| formula | space group | method | density ρ [g cm⁻³] | formation energy with respect to competing phases [meV/atom] | cohesive energy (E$_{coh}$) [eV per atom] | density of states at the Fermi energy [per eV per atom] |
|---|---|---|---|---|---|---|
| HfNiAl | P-62m | r2SCAN | 9.48 | -66 | 5.54 | 0.33 |